Formula & Case & Theory & Average interatomic distance in the bonds that stretch [angstrom] & Cartesian interatomic force constant along the bond [eV/Å²] \\
\hline
SiO$_2$(101) (α-cristobalite, 4.9 single silanols/nm²) & band of the Hf-O stretch of OH bonded to Hf (mixed with the motion of the slab's own bonds; the higher in wavenumber of 2 such; one mode per cell) at the reacting site before the step O-Hf(C5H5)(OH)2* + H2O → O-Hf(OH)3* + CpH (earlier: HfCp(NMe2)3 binds at O-H and loses NMe2 as HNMe2, then H2O replaces the grafted group's NMe2 with OH, releasing HNMe2 (twice)), cell covering 1.6 square nanometres & r2SCAN+rVV10 & 1.940 & 21.3 \\